DFT (PBEsol) gives Mg₂CdTe₃ (space group I4/mmm) a formation energy from the elements of -0.6 eV atom⁻¹.
DFT-LDA gives CsKPdSi₂ (space group P6̄m2) a formation energy from the elements of 0.0 eV atom⁻¹.
HSE06 hybrid DFT predicts that TiNbCo₅Al (space group Pmm2) has a formation energy from the elements of 0.1 eV atom⁻¹.
SOGGA predicts that Hf₂Ti₂C₃ (space group C2/m) has a formation energy from the elements of -0.9 eV atom⁻¹.